HSE06 (relaxed in HSE06) run on N occupying the oxygen site in underdense a-InGaZnO4 (ρ = 5.53 g cm⁻³), on a host O site, original nearest neighbours Ga (1.81 Å), Ga (1.90 Å) and In (2.14 Å) (remark: a learned potential made the glass; not checked against measurements, and a related check on crystals missed; one site in one model) finished: (1+/0) charge transition level below the CBM = 1.36 eV, (0/1-) charge transition level below the CBM = 0.60 eV, (1+/1-) charge transition level above the VBM = 1.63 eV, (1+/0) charge transition level above the VBM = 1.25 eV, (0/1-) charge transition level above the VBM = 2.01 eV